Calculated properties

The reaction Si-O + H2 → Si-H + H-O of one molecule with one Si-O bond in Al2SiO5 in the amorphous state (in the reactant complex for cleavage of one typical Si–O bond (length 1.61 Å, Si–O–Si angle 144°, Si center bound to 4 O, departing O to 2 Si)) was studied in r²SCAN+rVV10 (remark: a learned potential made the glass), where its distance between the attacked Si and the leaving O equals 1.61 Å, its distance from the molecule-derived attacking H to the attacked Si site equals 3.57 Å, its r(attacking H···transferred H) equals 0.75 Å and its O(leaving)–H(transferred) distance equals 4.35 Å.
Within r²SCAN+rVV10, the reaction Si-O + NH3 → Si-NH2 + H-O of one molecule with one Si-O bond in a-SiOₓ (x = 1.5, Si44O66 model) (in the reactant complex for cleavage of one typical Si–O bond (length 1.61 Å, Si–O–Si angle 165°, Si center bound to 4 O, departing O to 2 Si)) (remark: the glass is a bond-switching model; other bonds change too) is found to have a distance between the attacked Si and the leaving O of 1.62 Å, a r(Si_attacked–N_molecule) of 3.41 Å, a distance between the N of the molecule and the transferred H of 1.02 Å and an O(leaving)–H(transferred) distance of 2.72 Å.
The reaction Si-O + H2 → Si-H + H-O of one molecule with one Si-O bond in Si4O5N2 in the amorphous state (at one 1.69 Å bond picked for a low transition state, with the attacked Si bonded to 3 N and 1 O, and the leaving O to 2 Si at an angle of 94° to the bond, in the product) was studied in r²SCAN+rVV10 (remark: a learned potential made the glass), where its distance between the attacked Si and the leaving O equals 2.89 Å, its distance from the molecule-derived attacking H to the attacked Si site equals 1.47 Å, its r(attacking H···transferred H) equals 2.04 Å and its O(leaving)–H(transferred) distance equals 0.97 Å.